DFT results

Compound  Symmetry  Functional  Result
Mg4HfZr3Cu3AgIn4  R3m  PET-OMAD-S (machine-learned potential)  K0 86 GPa
AlMn3  Pm-3m  LDA  theoretical Eg 0.00 eV